DFT results

TiTaGe2Si2 [F222] ((001) biaxial strain, ε = +0.8%) was studied in DFT (LDA), where its longest distance from Ta to its first shell of neighbours equals 2.833 Å and its strain normal to the (001) plane equals -0.371 %.
Within DFT (PBEsol), ZrTaNb2N4 [Pmm2] is found to have a longest distance from Ta to its first shell of neighbours of 2.199 Å.
Within DFT (PBEsol), Ta3Nb2C5 [C2/m] (+1% biaxial strain in the (001) plane) is found to have a longest distance from Ta to its first shell of neighbours of 2.239 Å and a strain normal to the (001) plane of -0.526 %.
Within DFT (PBEsol), TaW [Cmmm] ((001) biaxial strain, ε = +1.2%) is found to have a longest distance from Ta to its first shell of neighbours of 2.821 Å and a strain normal to the (001) plane of -1.271 %.
ordered Ta0.25Nb0.75C [C2/m] (at a pressure of 3 GPa) was studied in DFT (r2SCAN), where its longest distance from Ta to its first shell of neighbours equals 2.220 Å and its change in volume equals -0.939 %.
Within PBE+D3(BJ), Ta2W2S5Se3 [Cm] ((100) biaxial strain, ε = +1.5%) is found to have a longest distance from Ta to its first shell of neighbours of 2.610 Å and a strain normal to the (100) plane of -0.338 %.
TiTaGe2 [Pmm2] ((001) biaxial strain, ε = +3.6%) was studied in DFT (PBEsol), where its longest distance from Ta to its first shell of neighbours equals 3.065 Å and its strain normal to the (001) plane equals -3.729 %.
TaWMo6 [Pm] ((001) biaxial strain, ε = +0.5%) was studied in DFT (PBEsol), where its longest distance from Ta to its first shell of neighbours equals 2.768 Å and its strain normal to the (001) plane equals -0.467 %.